DFT results

compound & case & functional & remark & Hf Bader charge (ground state) [e] & Bader atomic charge q(Hf) in the core-hole final state, hole charge counted [e] \\
\hline
HfO$_{2}$(001) (monoclinic, hydroxylated, bridging OH at 7.6 nm⁻²) & surface Hf atom (bonded to 6 O, and to O of the adsorbate; 1.0 Å below the adsorbate-free surface's top heavy atom) beside reacted acetylacetone (enol) (split into C5H7O2 (on Hf) and H (on O)), θ = 0.95 nm⁻² & r²SCAN on r²SCAN+rVV10 geometries & other products may be lower & 2.69 & 2.83 \\